First-principles data

Formula, System, Theory, Density of electronic states g(E) within roughly 0.4 eV on either side of the Fermi level [states/eV per atom]
A15 Ti3Ir, "Hf_Ti defect, x_Hf = 16.7%", r²SCAN, 1.117